DFT results

- 4H-silicon carbide, Zn_Si, hexagonal (h) Si lattice site, total magnetic moment 2 μB in charge state 0 and 1 μB in charge state -1, metastable form for charges 0 and -1: DD-r²SCAN (remark: the spin is unsure; such values missed their lab check) vertical emission energy for radiative electron capture at charge state 0 2.31 eV, vertical photoionisation energy for electron release from charge state -1 2.95 eV, vertical optical emission energy, defect to valence band, charge -1 before capture 0.55 eV, vertical photoionisation energy for hole release from charge state 0 1.19 eV
- aluminum arsenide, V_As, net magnetization 0 μB (q = +1), 1 μB (q = 0): HSE06 (remark: one charge is never the lowest (negative U); such energies were too low in their lab check) vertical emission energy for radiative electron capture at charge state +1 0.21 eV, vertical photoionisation energy for electron release from charge state 0 1.32 eV, vertical optical emission energy, defect to valence band, charge 0 before capture 0.77 eV, vertical photoionisation energy for hole release from charge state +1 1.87 eV
- bixbyite indium oxide, Re_In, In site, CN = 6 (O), d_avg = 2.19 Å, M = 0 μB (q = +4), 1 μB (q = +3): HSE06 (remark: such energies were too low in their lab check) vertical emission energy for radiative electron capture at charge state +4 1.11 eV
- magnesium oxide, Pd_Mg, net magnetization 2 μB (q = 0), 1 μB (q = -1): DD-r²SCAN (remark: such values missed their lab check) vertical emission energy for radiative electron capture at charge state 0 1.70 eV, vertical photoionisation energy for electron release from charge state -1 4.59 eV, vertical optical emission energy, defect to valence band, charge -1 before capture 4.03 eV, vertical photoionisation energy for hole release from charge state 0 6.93 eV
- bixbyite yttrium oxide, Sb_Y, 6-fold O-coordinated Y site, mean distance 2.28 Å, total magnetic moment 0 μB for q = 0 and 1 μB for q = -1, metastable configuration for q = 0: HSE06 (remark: one charge is never the lowest (negative U); the host also self-traps holes; such energies were too low in their lab check) vertical optical emission energy, defect to valence band, charge -1 before capture 2.70 eV
- α-alumina in R-3c, V_O–Y_Al complex, net magnetization 1 μB (q = +1), 0 μB (q = 0): DD-r²SCAN (remark: such values missed their lab check) vertical emission energy for radiative electron capture at charge state +1 3.16 eV, vertical photoionisation energy for electron release from charge state 0 6.15 eV, vertical optical emission energy, defect to valence band, charge 0 before capture 4.00 eV, vertical photoionisation energy for hole release from charge state +1 6.98 eV
- aluminum nitride, Cl_N, net magnetization 0 μB (q = 0), 1 μB (q = -1): DD-r²SCAN (remark: such values missed their lab check) vertical emission energy for radiative electron capture at charge state 0 0.07 eV, vertical photoionisation energy for electron release from charge state -1 1.61 eV, vertical optical emission energy, defect to valence band, charge -1 before capture 5.03 eV, vertical photoionisation energy for hole release from charge state 0 6.58 eV
- rutile (titanium dioxide), Re_Ti, overall spin moment 2 μB when the defect charge is +1, 3 μB when it is 0, metastable arrangement when it is +1: DD-r²SCAN (remark: depends on the cell's size; such values missed their lab check) vertical emission energy for radiative electron capture at charge state +1 0.39 eV, vertical photoionisation energy for electron release from charge state 0 1.97 eV
- monoclinic hafnium oxide, V_O–Si_Hf complex, O site, CN = 3 (Hf), d_avg = 2.08 Å, M = 1 μB (q = -1), 0 μB (q = -2): HISS (remark: the host also self-traps holes; such values missed their lab check) vertical optical emission energy, defect to valence band, charge -2 before capture 5.11 eV
- diamond cubic Si in Fd-3m, B on Si's site next to interstitial Cr, net spin 4 μB at charge +1 and 5 μB at charge 0: HISS (remark: such values missed their lab check) vertical emission energy for radiative electron capture at charge state +1 1.16 eV, vertical photoionisation energy for electron release from charge state 0 1.23 eV, vertical optical emission energy, defect to valence band, charge 0 before capture 0.19 eV, vertical photoionisation energy for hole release from charge state +1 0.26 eV
- monoclinic gallium oxide, Bi_Ga, Ga site, CN = 6 (O), d_avg = 2.00 Å, M = 1 μB (q = +1), 0 μB (q = 0): DD-r²SCAN (remark: such values missed their lab check) vertical emission energy for radiative electron capture at charge state +1 1.69 eV, vertical photoionisation energy for electron release from charge state 0 3.79 eV